Calculated properties

We ran r2SCAN on CaGa2SnO6 (R-3, No. 148) and found that its Γ-point frequency of the computational cell's topmost phonon branch is 615.6 cm-1. When YHfZn6 (P-6m2, No. 187) is calculated with r2SCAN-L, the average DOS within approximately ±0.4 eV of the Fermi level is 0.425 states/eV per atom.